{"formula": "an adatom of P on free-standing monolayer 2H-MoTe2", "xc": "r2SCAN+rVV10 with spin–orbit coupling", "remark": "such values missed their lab check", "(0/1-) defect level above the top of the valence band [eV]": 0.96, "(0/1-) defect level below the bottom of the conduction band [eV]": 0.08, "charge-state transition energy E(0/-1) on the absolute vacuum scale [eV]": -3.99}
{"formula": "Al(CH3)3 adsorbed on Ni(111)", "xc": "detailed balance with unit sticking on rev-vdW-DF2", "remark": "this method missed its lab check on binding energies; some starts fell apart, so it may be short-lived", "base-10 logarithm of the desorption rate constant in s⁻¹ at 200 °C": 2.3, "base-10 logarithm of the desorption rate constant in s⁻¹ at 300 °C": 4.9, "base-10 logarithm of the desorption rate constant in s⁻¹ at 400 °C": 6.8}